* tetragonal Ba2Nb3O9 [P4/mmm]: r2SCAN meta-GGA (remark: the magnetic order is undecided) net magnetization 0.0 μB/atom
* tetragonal KBeP [P4/nmm]: r2SCAN+rVV10 net magnetization 0.0 μB/atom
* Cs2SiAs2 [Ibam]: r2SCAN+rVV10 net magnetization 0.0 μB/atom
* tetragonal Na2MgH4 [I4/mmm]: r2SCAN+rVV10 net magnetization 0.0 μB/atom
* trigonal AgSnSbSe3 [P3m1]: r2SCAN+rVV10 net magnetization 0.0 μB/atom
* hexagonal V4InAlC2 [P-6m2]: r2SCAN meta-GGA net magnetization 0.0 μB/atom
* AgAsP2S6 [P21]: r2SCAN meta-GGA net magnetization 0.0 μB/atom
* monoclinic LiMn(TeO3)2 [P21/c]: DFT (PBE) net magnetization 0.0 μB/atom
* tetragonal Be2SiC2 [P-4m2]: r2SCAN meta-GGA net magnetization 0.0 μB/atom
* triclinic MnMoCl6 [P1]: r2SCAN+U+rVV10 (remark: the magnetic order is undecided) net magnetization 0.0 μB/atom
* tetragonal WOI3 [P42/mnm]: r2SCAN+rVV10 net magnetization 0.0 μB/atom
* α-bismuth oxide: r2SCAN+rVV10 net magnetization 0.0 μB/atom